DFT results

| Formula | System | Functional | Result |
|---|---|---|---|
| gas-phase metathesis (C5H5)Ru(CO)₂(C₂H₅) + TiCl4 → (C5H5)Ru(CO)₂Cl + Ti(C2H5)Cl3 | - | ωB97X-D3(BJ) | length of the reacting Ru–C bond in the first reactant 2.13 Å; Mayer bond order of the reacting Ru-C bond in the first reactant 0.91; Ru partial charge in the first reactant (Hirshfeld scheme) 0.33 e; reacting Ti-Cl bond distance in reactant 2 2.16 Å; Mayer bond order (MBO) of the reactive Ti–Cl bond in the second reactant 1.20; Hirshfeld charge at the Ti center of the second reactant 0.42 e |
| gas-phase protolysis Ru(CH2CHCH2)2(cod) + HCl → Ru(CH2CHCH2)(cod)Cl + CH3CHCH2 | cod: 1,5-cyclooctadiene | ωB97X-D3(BJ) | length of the reacting Ru–C bond in the first reactant 2.17 Å; Mayer bond order of the reacting Ru-C bond in the first reactant 1.85; Ru partial charge in the first reactant (Hirshfeld scheme) 0.40 e; reacting H-Cl bond distance in reactant 2 1.28 Å; Mayer bond order (MBO) of the reactive H–Cl bond in the second reactant 0.99 |